Calculated properties

Q: What does PET-MAD-S 1.6 (machine-learned potential) give for HfIr2NiSi4 (Pm)?
A: The average volume per atom is 15 Å^3/atom.